With r2SCAN, from the Fermi surface, we obtain for rhombohedral Zn3GaAl4 [R-3m, No. 166] a mean free-carrier plasma frequency ω_pl of 10.54 eV.
With r2SCAN, from the Fermi surface, we obtain for tetragonal Mo2S [P4/nmm, No. 129] a mean free-carrier plasma frequency ω_pl of 4.83 eV.
Calculations on orthorhombic PaTcGe [Pnma, No. 62] with PBEsol, from the Fermi surface yield a mean free-carrier plasma frequency ω_pl of 1.93 eV.
With r2SCAN, from the Fermi surface, we obtain for orthorhombic SrInSn4 [Immm, No. 71] a mean free-carrier plasma frequency ω_pl of 4.84 eV.
With r2SCAN, from the Fermi surface, we obtain for tetragonal ZrPd2 [I4/mmm, No. 139] a mean free-carrier plasma frequency ω_pl of 4.42 eV.
Calculations on Na6CaLaTe2 [P4/nmm] with r2SCAN, from the Fermi surface yield a mean free-carrier plasma frequency ω_pl of 2.68 eV.
With r2SCAN, from the Fermi surface, we obtain for cubic LiGa4GeO8 [F-43m, No. 216] a mean free-carrier plasma frequency ω_pl of 2.45 eV.
Calculations on tetragonal GaGe2 [I4_1/amd, No. 141] with r2SCAN, from the Fermi surface yield a mean free-carrier plasma frequency ω_pl of 4.64 eV.